First-principles data

| Compound | System | Method | Remark | Result |
|---|---|---|---|---|
| gas-phase reaction MoOCl$_3$ + (CH$_3$)$_3$CNH$_2$ → MoO((CH$_3$)$_3$CNH)Cl$_2$ + HCl | - | transition-state theory with Eckart tunneling on r2SCAN-D4//ωB97X-D3(BJ) | the same calculation in ωB97M-V missed its lab check on rates; the pair may be trapped as a complex | decadic logarithm of the reaction rate constant in cm³ per molecule per second at 100 °C in the high-pressure limit -18.4; decadic logarithm of the reaction rate constant in cm³ per molecule per second at 200 °C in the high-pressure limit -17.9; decadic logarithm of the reaction rate constant in cm³ per molecule per second at 300 °C in the high-pressure limit -17.5; decadic logarithm of the reaction rate constant in cm³ per molecule per second at 400 °C in the high-pressure limit -17.2 |
| gas-phase abstraction Pt(CH3)3Cp + O → Pt(CH2)(CH3)2Cp + OH | - | transition-state theory with Eckart tunneling on PW6B95-D3(BJ)//ωB97X-D3(BJ) | not checked against measurements | decadic logarithm of the reaction rate constant in cm³ per molecule per second at 100 °C in the high-pressure limit -11.1; decadic logarithm of the reaction rate constant in cm³ per molecule per second at 200 °C in the high-pressure limit -11.3; decadic logarithm of the reaction rate constant in cm³ per molecule per second at 300 °C in the high-pressure limit -11.4; decadic logarithm of the reaction rate constant in cm³ per molecule per second at 400 °C in the high-pressure limit -11.5 |
| the gas-phase oxidative addition Rh(C2H4)2(acac) + CH3CH2I → Rh(C2H4)2(C2H5)(acac)I | acac: acetylacetonate | transition-state theory with Eckart tunneling on r2SCAN-D4//ωB97X-D3(BJ) | the same calculation in ωB97M-V missed its lab check on rates; may be far slower at low pressure; backside and radical paths weren't searched | decadic logarithm of the reaction rate constant in cm³ per molecule per second at 100 °C in the high-pressure limit -31.5; decadic logarithm of the reaction rate constant in cm³ per molecule per second at 200 °C in the high-pressure limit -28.0; decadic logarithm of the reaction rate constant in cm³ per molecule per second at 300 °C in the high-pressure limit -25.8; decadic logarithm of the reaction rate constant in cm³ per molecule per second at 400 °C in the high-pressure limit -24.1 |
| the gas-phase protolysis Ta(OH)2F3 + H2O → Ta(OH)3F2 + HF | - | transition-state theory with Eckart tunneling on PW6B95-D3(BJ)//ωB97X-D3(BJ) | the same calculation in ωB97M-V missed its lab check on rates | decadic logarithm of the reaction rate constant in cm³ per molecule per second at 100 °C in the high-pressure limit -15.7; decadic logarithm of the reaction rate constant in cm³ per molecule per second at 200 °C in the high-pressure limit -15.0; decadic logarithm of the reaction rate constant in cm³ per molecule per second at 300 °C in the high-pressure limit -14.5; decadic logarithm of the reaction rate constant in cm³ per molecule per second at 400 °C in the high-pressure limit -14.2 |
| gas-phase protolysis Si(CH3)3(N(CH3)2) + CH3SH → Si(CH3)2(N(CH3)2)(SCH3) + CH4 | - | transition-state theory with Eckart tunneling on ωB97M-V//ωB97X-D3(BJ) | this method missed its lab check on rates | decadic logarithm of the reaction rate constant in cm³ per molecule per second at 100 °C in the high-pressure limit -44.2; decadic logarithm of the reaction rate constant in cm³ per molecule per second at 200 °C in the high-pressure limit -38.1; decadic logarithm of the reaction rate constant in cm³ per molecule per second at 300 °C in the high-pressure limit -34.1; decadic logarithm of the reaction rate constant in cm³ per molecule per second at 400 °C in the high-pressure limit -31.3 |
| the gas-phase oxidative addition Ir(hfac)(CO)2 + Si2H6 → Ir(SiH3)2(hfac)(CO)2 | hfac: hexafluoroacetylacetonate | transition-state theory with Eckart tunneling on PBE0-D3(BJ)//ωB97X-D3(BJ) | the same calculation in ωB97M-V missed its lab check on rates; may be far slower at low pressure | decadic logarithm of the reaction rate constant in cm³ per molecule per second at 100 °C in the high-pressure limit -25.1; decadic logarithm of the reaction rate constant in cm³ per molecule per second at 200 °C in the high-pressure limit -23.0; decadic logarithm of the reaction rate constant in cm³ per molecule per second at 300 °C in the high-pressure limit -21.5; decadic logarithm of the reaction rate constant in cm³ per molecule per second at 400 °C in the high-pressure limit -20.5 |
| the gas-phase oxygen transfer Mo(CH2CHCHCH2)2 + N2O → MoO(CH2CHCHCH2)2 + N2 | - | transition-state theory with Eckart tunneling on PBE0-D3(BJ)//ωB97X-D3(BJ) | the same calculation in ωB97M-V missed its lab check on rates; needs a change of spin, so may be far slower; overstated, as the saddle lies below the reactants; a far lower saddle may exist | log10 k$_{HPL}$ (triplet pathway, T = 100 °C, k in cm³/molecule/s) -10.6; log10 k$_{HPL}$ (triplet pathway, T = 200 °C, k in cm³/molecule/s) -11.2; log10 k$_{HPL}$ (triplet pathway, T = 300 °C, k in cm³/molecule/s) -11.6; log10 k$_{HPL}$ (triplet pathway, T = 400 °C, k in cm³/molecule/s) -11.8 |
| the gas-phase protolysis Ta(CH3O)2Br3 + CH3OH → Ta(CH3O)3Br2 + HBr | - | transition-state theory with Eckart tunneling on PBE0-D3(BJ)//ωB97X-D3(BJ) | the same calculation in ωB97M-V missed its lab check on rates | decadic logarithm of the reaction rate constant in cm³ per molecule per second at 100 °C in the high-pressure limit -14.8; decadic logarithm of the reaction rate constant in cm³ per molecule per second at 200 °C in the high-pressure limit -14.8; decadic logarithm of the reaction rate constant in cm³ per molecule per second at 300 °C in the high-pressure limit -14.7; decadic logarithm of the reaction rate constant in cm³ per molecule per second at 400 °C in the high-pressure limit -14.6 |
| vapor-phase conversion of SiH(CH$_3$)$_3$ and CH$_3$ into Si(CH$_3$)$_3$ and CH$_4$ by an abstraction mechanism | - | transition-state theory with Eckart tunneling on PBE0-D3(BJ)//ωB97X-D3(BJ) | - | decadic logarithm of the reaction rate constant in cm³ per molecule per second at 100 °C in the high-pressure limit -15.2; decadic logarithm of the reaction rate constant in cm³ per molecule per second at 200 °C in the high-pressure limit -14.7; decadic logarithm of the reaction rate constant in cm³ per molecule per second at 300 °C in the high-pressure limit -14.3; decadic logarithm of the reaction rate constant in cm³ per molecule per second at 400 °C in the high-pressure limit -14.0 |
| vapor-phase conversion of SiHCl$_3$ and BBr$_3$ into SiBrCl$_3$ and BHBr$_2$ by exchange of ligands | - | transition-state theory with Eckart tunneling on PW6B95-D3(BJ)//ωB97X-D3(BJ) | not checked against measurements | decadic logarithm of the reaction rate constant in cm³ per molecule per second at 100 °C in the high-pressure limit -29.0; decadic logarithm of the reaction rate constant in cm³ per molecule per second at 200 °C in the high-pressure limit -26.0; decadic logarithm of the reaction rate constant in cm³ per molecule per second at 300 °C in the high-pressure limit -24.1; decadic logarithm of the reaction rate constant in cm³ per molecule per second at 400 °C in the high-pressure limit -22.7 |
| gas-phase oxidative addition NbCp(CO)3 + CH4 → NbH(CH3)Cp(CO)3 | - | transition-state theory with Eckart tunneling on PBE0-D3(BJ)//ωB97X-D3(BJ) | the same calculation in ωB97M-V missed its lab check on rates; part of the path wasn't followed, so the barrier may be higher; may be far slower at low pressure | decadic logarithm of the reaction rate constant in cm³ per molecule per second at 100 °C in the high-pressure limit -20.6; decadic logarithm of the reaction rate constant in cm³ per molecule per second at 200 °C in the high-pressure limit -19.0; decadic logarithm of the reaction rate constant in cm³ per molecule per second at 300 °C in the high-pressure limit -17.8; decadic logarithm of the reaction rate constant in cm³ per molecule per second at 400 °C in the high-pressure limit -17.0 |
| the gas-phase ligand exchange ZrF4 + SiH2Cl2 → ZrHF3 + SiHCl2F | - | transition-state theory with Eckart tunneling on PW6B95-D3(BJ)//ωB97X-D3(BJ) | not checked against measurements | decadic logarithm of the reaction rate constant in cm³ per molecule per second at 100 °C in the high-pressure limit -23.9; decadic logarithm of the reaction rate constant in cm³ per molecule per second at 200 °C in the high-pressure limit -21.9; decadic logarithm of the reaction rate constant in cm³ per molecule per second at 300 °C in the high-pressure limit -20.7; decadic logarithm of the reaction rate constant in cm³ per molecule per second at 400 °C in the high-pressure limit -19.8 |
| reaction of Al(CH$_3$)$_2$(NH$_2$) with NH$_3$ to form Al(CH$_3$)(NH$_2$)$_2$ and CH$_4$ in the gas phase | - | transition-state theory with Eckart tunneling on PBE0-D3(BJ)//ωB97X-D3(BJ) | the same calculation in ωB97M-V missed its lab check on rates | decadic logarithm of the reaction rate constant in cm³ per molecule per second at 100 °C in the high-pressure limit -16.4; decadic logarithm of the reaction rate constant in cm³ per molecule per second at 200 °C in the high-pressure limit -15.7; decadic logarithm of the reaction rate constant in cm³ per molecule per second at 300 °C in the high-pressure limit -15.2; decadic logarithm of the reaction rate constant in cm³ per molecule per second at 400 °C in the high-pressure limit -14.7 |
| gas-phase reaction between MoOCl$_3$ and HI yielding the addition product Mo(OH)Cl$_3$I | - | transition-state theory with Eckart tunneling on PW6B95-D3(BJ)//ωB97X-D3(BJ) | not checked against measurements; may be far slower at low pressure | decadic logarithm of the reaction rate constant in cm³ per molecule per second at 100 °C in the high-pressure limit -20.3; decadic logarithm of the reaction rate constant in cm³ per molecule per second at 200 °C in the high-pressure limit -19.1; decadic logarithm of the reaction rate constant in cm³ per molecule per second at 300 °C in the high-pressure limit -18.2; decadic logarithm of the reaction rate constant in cm³ per molecule per second at 400 °C in the high-pressure limit -17.5 |
| oxidative addition reaction Ru(CO)$_3$ + HF → RuHF(CO)$_3$ in the gas phase | - | transition-state theory with Eckart tunneling on r2SCAN-D4//ωB97X-D3(BJ) | the same calculation in ωB97M-V missed its lab check on rates; overstated, as the saddle lies below the reactants; may be far slower at low pressure | decadic logarithm of the reaction rate constant in cm³ per molecule per second at 100 °C in the high-pressure limit -9.6; decadic logarithm of the reaction rate constant in cm³ per molecule per second at 200 °C in the high-pressure limit -10.2; decadic logarithm of the reaction rate constant in cm³ per molecule per second at 300 °C in the high-pressure limit -10.6; decadic logarithm of the reaction rate constant in cm³ per molecule per second at 400 °C in the high-pressure limit -11.0 |
| gas-phase protolysis Ta((CH3)3CN)(N(CH3)2)3 + N2H4 → Ta((CH3)3CN)(N(CH3)2)2(NH2NH) + HN(CH3)2 | - | transition-state theory with Eckart tunneling on ωB97M-V//ωB97X-D3(BJ) | this method missed its lab check on rates | decadic logarithm of the reaction rate constant in cm³ per molecule per second at 100 °C in the high-pressure limit -16.5; decadic logarithm of the reaction rate constant in cm³ per molecule per second at 200 °C in the high-pressure limit -16.3; decadic logarithm of the reaction rate constant in cm³ per molecule per second at 300 °C in the high-pressure limit -16.1; decadic logarithm of the reaction rate constant in cm³ per molecule per second at 400 °C in the high-pressure limit -15.9 |
| reaction of SiH$_3$OCH$_3$ with H$_2$ to form SiH$_4$ and CH$_3$OH in the gas phase | - | transition-state theory with Eckart tunneling on PBE0-D3(BJ)//ωB97X-D3(BJ) | the same calculation in ωB97M-V missed its lab check on rates | decadic logarithm of the reaction rate constant in cm³ per molecule per second at 100 °C in the high-pressure limit -39.3; decadic logarithm of the reaction rate constant in cm³ per molecule per second at 200 °C in the high-pressure limit -33.6; decadic logarithm of the reaction rate constant in cm³ per molecule per second at 300 °C in the high-pressure limit -29.8; decadic logarithm of the reaction rate constant in cm³ per molecule per second at 400 °C in the high-pressure limit -27.1 |
| gas-phase silylation Cu(iPr-amd) + SiH2Cl2 → Cu(SiHCl2) + HiPr-amd | HiPr-amd: N,N'-diisopropylacetamidine, iPr-amd: N,N'-diisopropylacetamidinate | transition-state theory with Eckart tunneling on PW6B95-D3(BJ)//ωB97X-D3(BJ) | not checked against measurements; overstated, as the saddle lies below the reactants; the pair may be trapped as a complex | decadic logarithm of the reaction rate constant in cm³ per molecule per second at 100 °C in the high-pressure limit -11.5; decadic logarithm of the reaction rate constant in cm³ per molecule per second at 200 °C in the high-pressure limit -12.4; decadic logarithm of the reaction rate constant in cm³ per molecule per second at 300 °C in the high-pressure limit -12.9; decadic logarithm of the reaction rate constant in cm³ per molecule per second at 400 °C in the high-pressure limit -13.2 |
| vapor-phase conversion of SiF$_3$CH$_3$ and Al(CH$_3$)$_3$ into SiF$_2$(CH$_3$)$_2$ and Al(CH$_3$)$_2$F by exchange of ligands | - | transition-state theory with Eckart tunneling on PBE0-D3(BJ)//ωB97X-D3(BJ) | not checked against measurements | decadic logarithm of the reaction rate constant in cm³ per molecule per second at 100 °C in the high-pressure limit -22.3; decadic logarithm of the reaction rate constant in cm³ per molecule per second at 200 °C in the high-pressure limit -20.8; decadic logarithm of the reaction rate constant in cm³ per molecule per second at 300 °C in the high-pressure limit -19.8; decadic logarithm of the reaction rate constant in cm³ per molecule per second at 400 °C in the high-pressure limit -19.0 |
| the gas-phase ligand exchange TaBr5 + SiH(CH3)3 → TaHBr4 + SiBr(CH3)3 | - | transition-state theory with Eckart tunneling on ωB97M-V//ωB97X-D3(BJ) | not checked against measurements | decadic logarithm of the reaction rate constant in cm³ per molecule per second at 100 °C in the high-pressure limit -20.8; decadic logarithm of the reaction rate constant in cm³ per molecule per second at 200 °C in the high-pressure limit -19.6; decadic logarithm of the reaction rate constant in cm³ per molecule per second at 300 °C in the high-pressure limit -18.8; decadic logarithm of the reaction rate constant in cm³ per molecule per second at 400 °C in the high-pressure limit -18.2 |
| the gas-phase reaction MoCl5 + Si(OH)(NH2)3 → Mo(OSi(NH2)3)Cl4 + HCl | second reactant: a molecular model of a silanol on nitride; surface modeled: silicon nitride | transition-state theory with Eckart tunneling on ωB97M-V//ωB97X-D3(BJ) | not checked against measurements; another of the model's groups binds in the highest saddle, which may lie too low; overstated, as the saddle lies below the reactants | decadic logarithm of the reaction rate constant in cm³ per molecule per second at 100 °C in the high-pressure limit -12.0; decadic logarithm of the reaction rate constant in cm³ per molecule per second at 200 °C in the high-pressure limit -13.1; decadic logarithm of the reaction rate constant in cm³ per molecule per second at 300 °C in the high-pressure limit -13.7; decadic logarithm of the reaction rate constant in cm³ per molecule per second at 400 °C in the high-pressure limit -14.2 |
| gas-phase reaction Nb((CH$_3$)$_3$CN)(N(CH$_3$)$_2$)3 + BCl$_3$ ⟶ Nb(BCl$_2$NC(CH$_3$)$_3$)(N(CH$_3$)$_2$)3Cl, an addition | - | transition-state theory with Eckart tunneling on ωB97M-V//ωB97X-D3(BJ) | not checked against measurements; overstated, as the saddle lies below the reactants; may be far slower at low pressure | decadic logarithm of the reaction rate constant in cm³ per molecule per second at 100 °C in the high-pressure limit -15.0; decadic logarithm of the reaction rate constant in cm³ per molecule per second at 200 °C in the high-pressure limit -15.1; decadic logarithm of the reaction rate constant in cm³ per molecule per second at 300 °C in the high-pressure limit -15.2; decadic logarithm of the reaction rate constant in cm³ per molecule per second at 400 °C in the high-pressure limit -15.2 |
| gas-phase ligand-exchange pathway from Mo(CH$_2$CHCH$_2$)$_4$ + SiH$_3$N(CH$_3$)$_2$ to Mo(CH$_2$CHCH$_2$)$_3$(N(CH$_3$)$_2$) + SiH$_3$CH$_2$CHCH$_2$ | - | transition-state theory with Eckart tunneling on PW6B95-D3(BJ)//ωB97X-D3(BJ) | not checked against measurements; part of the path wasn't followed, so the barrier may be higher | decadic logarithm of the reaction rate constant in cm³ per molecule per second at 100 °C in the high-pressure limit -43.1; decadic logarithm of the reaction rate constant in cm³ per molecule per second at 200 °C in the high-pressure limit -37.4; decadic logarithm of the reaction rate constant in cm³ per molecule per second at 300 °C in the high-pressure limit -33.6; decadic logarithm of the reaction rate constant in cm³ per molecule per second at 400 °C in the high-pressure limit -30.9 |
| gas-phase ligand exchange between Zr(N(CH$_3$)$_2$)4 and SiH$_4$ yielding Zr(N(CH$_3$)$_2$)3(SiH$_3$) and HN(CH$_3$)$_2$ | - | transition-state theory with Eckart tunneling on PBE0-D3(BJ)//ωB97X-D3(BJ) | not checked against measurements | decadic logarithm of the reaction rate constant in cm³ per molecule per second at 100 °C in the high-pressure limit -25.3; decadic logarithm of the reaction rate constant in cm³ per molecule per second at 200 °C in the high-pressure limit -22.7; decadic logarithm of the reaction rate constant in cm³ per molecule per second at 300 °C in the high-pressure limit -20.9; decadic logarithm of the reaction rate constant in cm³ per molecule per second at 400 °C in the high-pressure limit -19.6 |
| the gas-phase ligand exchange ZrF4 + SiH2I2 → ZrF3I + SiH2FI | - | transition-state theory with Eckart tunneling on ωB97M-V//ωB97X-D3(BJ) | not checked against measurements | decadic logarithm of the reaction rate constant in cm³ per molecule per second at 100 °C in the high-pressure limit -19.9; decadic logarithm of the reaction rate constant in cm³ per molecule per second at 200 °C in the high-pressure limit -18.7; decadic logarithm of the reaction rate constant in cm³ per molecule per second at 300 °C in the high-pressure limit -18.0; decadic logarithm of the reaction rate constant in cm³ per molecule per second at 400 °C in the high-pressure limit -17.4 |
| the gas-phase protolysis NbCl4I + HI → NbCl3I2 + HCl | - | transition-state theory with Eckart tunneling on ωB97M-V//ωB97X-D3(BJ) | this method missed its lab check on rates | decadic logarithm of the reaction rate constant in cm³ per molecule per second at 100 °C in the high-pressure limit -18.9; decadic logarithm of the reaction rate constant in cm³ per molecule per second at 200 °C in the high-pressure limit -17.8; decadic logarithm of the reaction rate constant in cm³ per molecule per second at 300 °C in the high-pressure limit -17.1; decadic logarithm of the reaction rate constant in cm³ per molecule per second at 400 °C in the high-pressure limit -16.5 |
| gas-phase protolysis Co(EtCp)2 + CH3OH → Co(CH3O)(EtCp) + EtCpH | EtCpH: 1-ethylcyclopentadiene | transition-state theory with Eckart tunneling on PW6B95-D3(BJ)//ωB97X-D3(BJ) | the same calculation in ωB97M-V missed its lab check on rates; needs a change of spin, so may be far slower; another path, which needs no crossing of spins, may set the rate | lg(k/cm³ molecule⁻¹ s⁻¹) for reaction on the quartet spin surface at 100 °C and p → ∞ -24.8; lg(k/cm³ molecule⁻¹ s⁻¹) for reaction on the quartet spin surface at 200 °C and p → ∞ -22.5; lg(k/cm³ molecule⁻¹ s⁻¹) for reaction on the quartet spin surface at 300 °C and p → ∞ -21.0; lg(k/cm³ molecule⁻¹ s⁻¹) for reaction on the quartet spin surface at 400 °C and p → ∞ -19.9 |
| the gas-phase protolysis SiCl(CH3)(NH2)2 + NH3 → SiCl(NH2)3 + CH4 | - | transition-state theory with Eckart tunneling on CCSD(T)//ωB97X-D3(BJ) | the same calculation in ωB97M-V missed its lab check on rates | decadic logarithm of the reaction rate constant in cm³ per molecule per second at 100 °C in the high-pressure limit -37.4; decadic logarithm of the reaction rate constant in cm³ per molecule per second at 200 °C in the high-pressure limit -32.8; decadic logarithm of the reaction rate constant in cm³ per molecule per second at 300 °C in the high-pressure limit -29.7; decadic logarithm of the reaction rate constant in cm³ per molecule per second at 400 °C in the high-pressure limit -27.4 |
| gas-phase reaction of the N,N'-dimethylacetamidinate complex Rh(Me-amd)(CO)$_2$ with HCOOH to form Rh(HCOO)(CO)$_2$ and N,N'-dimethylacetamidine | HMe-amd: N,N'-dimethylacetamidine, Me-amd: N,N'-dimethylacetamidinate | transition-state theory with Eckart tunneling on PW6B95-D3(BJ)//ωB97X-D3(BJ) | the same calculation in ωB97M-V missed its lab check on rates; overstated, as the saddle lies below the reactants | decadic logarithm of the reaction rate constant in cm³ per molecule per second at 200 °C in the high-pressure limit -16.9 |
| gas-phase protolytic ligand exchange between RuF₅ and HN(CH₃)₂ forming Ru(N(CH₃)₂)F₄ and HF | - | transition-state theory with Eckart tunneling on PBE0-D3(BJ)//ωB97X-D3(BJ) | the same calculation in ωB97M-V missed its lab check on rates; in ωB97M-V at 300 °C it's limited by collisions, so only an upper bound; needs a change of spin, so may be far slower; overstated, as the saddle lies below the reactants | lg(k/cm³ molecule⁻¹ s⁻¹) for reaction on the quartet spin surface at 100 °C and p → ∞ -9.4; lg(k/cm³ molecule⁻¹ s⁻¹) for reaction on the quartet spin surface at 200 °C and p → ∞ -9.4; lg(k/cm³ molecule⁻¹ s⁻¹) for reaction on the quartet spin surface at 300 °C and p → ∞ -9.3; lg(k/cm³ molecule⁻¹ s⁻¹) for reaction on the quartet spin surface at 400 °C and p → ∞ -9.3 |
| reaction of IrCl₃ with SiH₂Cl₂ to form Ir(SiHCl₂)Cl₂ and HCl in the gas phase | - | transition-state theory with Eckart tunneling on CCSD(T)//ωB97X-D3(BJ) | not checked against measurements; a large T1 diagnostic; overstated, as the saddle lies below the reactants; strong spin-orbit coupling is left out; its basis overbinds saddles with such heavy atoms, so the barrier is probably too low | decadic logarithm of the reaction rate constant in cm³ per molecule per second at 100 °C in the high-pressure limit -9.6; decadic logarithm of the reaction rate constant in cm³ per molecule per second at 200 °C in the high-pressure limit -9.6; decadic logarithm of the reaction rate constant in cm³ per molecule per second at 300 °C in the high-pressure limit -10.0; decadic logarithm of the reaction rate constant in cm³ per molecule per second at 400 °C in the high-pressure limit -10.6 |
| reaction of WO$_2$ClF with HF to form WO$_2$F$_2$ and HCl in the gas phase | - | transition-state theory with Eckart tunneling on PW6B95-D3(BJ)//ωB97X-D3(BJ) | the same calculation in ωB97M-V missed its lab check on rates | decadic logarithm of the reaction rate constant in cm³ per molecule per second at 100 °C in the high-pressure limit -18.7; decadic logarithm of the reaction rate constant in cm³ per molecule per second at 200 °C in the high-pressure limit -17.6; decadic logarithm of the reaction rate constant in cm³ per molecule per second at 300 °C in the high-pressure limit -16.9; decadic logarithm of the reaction rate constant in cm³ per molecule per second at 400 °C in the high-pressure limit -16.4 |